Calculated properties

We ran a mean-field microkinetic model on optB88-vdW//rev-vdW-DF2 (worse than guessing on published processes) on Mo thermal ALD on Mo(110) (precursor: Mo(C5H5)2H2, reactant: H2O) (doses: 10 Pa for 2 s then 100 Pa for 10 s, with 5 s purges) (remark: this model missed its lab check; the precursor already loosens a ligand as it lands; the model has no sink for the precursor's carbon, so any that stays limits growth; saturation is unsure, as dense layers rebuild the surface; no growth of Mo, with solid C favoured; that may be false, as this functional puts deposition too far uphill) and found that its net Mo deposition per ALD cycle at 300 °C is 0.016 atoms/nm².